We ran RPBE//r2SCAN+rVV10 on the reaction HCl(g) → HCl(surface, split or whole) on initially bare Si(111), with adatoms and rest atoms (2×2), after adsorbing 0.7 HCl per nm² (1.53 nm² cell) (remark: r2SCAN+rVV10 missed its lab check on metals; a rebuilt layer, which a real surface needn't reach) and found that its mean reaction energy (from zero up to this coverage) is -2.43 eV.